{"compound": "SnSi11", "space_group": "Cm", "method": "DFT (r2SCAN)", "remark": "doubtful: the gap is so narrow that the bands may be inverted", "electron effective mass [m₀]": 0.28}
{"compound": "HgZn4S5", "space_group": "R3m", "method": "DFT-PBEsol", "electron effective mass [m₀]": 0.12}